Calculated properties

r2SCAN predicts that an O atom (bonded to 2 Ga and 1 Zn; 3.17 Å from the defect) at interstitial H (charge -1; as a hydroxyl; nearest metals Zn at 2.4 Å, Ga at 2.5 Å, Ga at 2.7 Å, Zn at 2.9 Å and Zn at 2.9 Å) in glassy InGaZnO4 (remark: such values missed their lab check; a learned potential made the glass; it may ionize in a larger cell; metals trap two of the electrons, and in HSE06 such forms are almost never as stable as charge +1) has a ¹⁷O quadrupolar coupling constant C_Q of -4.10 MHz and a quadrupole asymmetry parameter η of 0.61.